Computed values

At the DFT (r2SCAN) level, nickel interstitial in amorphous SrTiO3 (charge state 0, averaged over the lowest-energy site in each cell) (remark: a learned potential made the glass) shows a Bader charge of Ni of 0.20 e and a net spin moment of 0.0 μB.
According to r²SCAN+rVV10, the band of the Hf-O stretch of OH bonded to Hf (mixed with the bend of OH bonded to Hf; 2 modes per cell) at the reacting site before the step O-H* + HfCl4 → O-HfCl3* + HCl on amorphous HfO2 with 6.7 OH per nm² (1.2 nm² cell) (remark: not checked against measurements; one small patch, and a learned potential made the glass) has an infrared intensity (per cell, field normal to the surface) of 64 km/mol.
At the PW6B95-D3(BJ)//ωB97X-D3(BJ) level, the gas-phase ligand exchange via proton transfer MoBr4 + (CH3)2NNH2 → Mo(CH3N(CH3)NH)Br3 + HBr (remark: the same calculation in ωB97M-V missed its lab check on activation energies; the saddle lies below the separated products) shows an activation enthalpy at 298 K (from separated reactants, triplet path) of -13.5 kJ/mol.
At the DFT (PBEsol) level, P42/nmc tetragonal HfO2, Be on 3.12% of cation sites, compensating O vacancies on 1.56% of O sites (in-plane cell vectors of the polar phase's (111) plane scaled by -2% biaxial strain, own orientation of lowest energy, one special quasi-random Hf31BeO63 cell) (remark: not checked against measurements; the tetragonal cell is distorted, and is tetragonal only on average) shows a mean optical permittivity of 5.06.
According to RPBE//rev-vdW-DF2, Al(CH3)3Br* + ZrBr3* → Al(CH3)2Br* + Zr(CH3)Br3* on the Al-terminated D023 ZrAl3(110) surface (remark: the saddle is only one stage's, and another may be higher; DFT didn't follow the whole path) has an activation barrier from the separately adsorbed reactants of 0.45 eV.
According to DFT (r2SCAN), Bi-substituted Si3Ge (P-4m2, 0.521% of Si atoms replaced, dopant density 1.9×10²⁰ cm⁻³) (ordered alloy, neutral dopants (periodic supercell), site neighbored by 2 Si and 2 Ge, pristine r2SCAN lattice, site symmetry mm2) (remark: not checked against measurements; another form is close in energy, and other methods may prefer it) has a change from spin-orbit coupling in the Fermi level's depth in the band (undoped host with as many electrons in rigid bands) of 0.000 eV.
At the DD-PBE0 on HSE06 geometries level, iron replacing gallium neighboring silicon replacing gallium in wurtzite gallium(III) nitride (charge +1, spin 5/2, about C1 symmetry, nucleus: Ga with 4 N at 1.93 to 2.01 Å, 3.15 Å from the atom with the most spin) shows a quadrupole coupling eQVzz/h of ⁶⁹Ga of 15.0 MHz and a net spin on the atom (in its Voronoi cell) of 0.011 electrons.
At the optB88-vdW on rev-vdW-DF2 geometries level, an ordered monolayer of the amine C18H39N (R-NH2 → RNH2*, R = octadecyl) on clean AlN(10-10) surface (molecular coverage 4.32 nm⁻², 2 per periodic cell) (remark: not checked against measurements; protons moved, so the layer isn't quite the equation's product) shows a reaction energy per molecule (from the uncoated surface and the gas, negative if favourable) of -4.55 eV.
According to DFT (r2SCAN), gallium antimonide (GaSb) in F-43m (isotropic in-plane tensile strain, (100) orientation, out-of-plane lattice spacing optimized) has a strain normal to the plane (at 0.8% biaxial strain) of -0.7 %, a strain normal to the plane (at 2% biaxial strain) of -1.7 %, a strain normal to the plane (at 4% biaxial strain) of -3.5 %, a strain normal to the plane (at 6% biaxial strain) of -5.3 %, a strain normal to the plane (at 8% biaxial strain) of -7.3 % and a strain normal to the plane (at 10% biaxial strain) of -9.4 %.
According to r²SCAN+rVV10//rev-vdW-DF2, O2* → 2 O* on EtCp/Rh(211) at 1.7 EtCp nm⁻² (surface cell area 1.78 nm²) (remark: not checked against measurements; it may split as it lands; the slab's lower magnetic state isn't used) has a reaction energy (each species adsorbed separately) of -2.77 eV.
According to rev-vdW-DF2, the band of the Si-H stretch of SiH bonded to three Si (one mode per cell) at the reacting site after the step Si2H6(g) → SiH3* + SiH3* (at two bonded surface atoms (bare Si and bare Ge)) on otherwise H-terminated Si(110) (cell area 1.3 nm²) (remark: not checked against measurements; the product may have lower forms) has an infrared intensity (per cell, field normal to the surface) of 6.3 km/mol.
According to r²SCAN+rVV10, a surface Al atom (bonded to 6 Al, and to N of the adsorbate; 0.7 Å above the adsorbate-free surface's top heavy atom) beside intact adsorbed SiMe2(NMe2)2 on bare Al(111) (coverage 0.91 per nm²) has a shortest bond length Al-Al of 2.87 Å, a longest bond length Al-Al of 2.92 Å and a bond length Al-N (to the adsorbate) of 2.18 Å.